Crystal	Space group	System	Functional	Remark	Formation energy [eV per atom]
Na2TeF6	P-31m	P-31m configuration, 33% heteroatomic pairs	LDA	-	-2.25
TaW5Nb	Fmm2	-	r2SCAN+rVV10	doubtful: it includes the strain energy of another functional's geometry	-0.05